Simulation summary

MS-B86bl run on Lu8AsPS4 in Amm2 finished: DOS near EF (about ±0.4 eV) = 0.483 states/eV per atom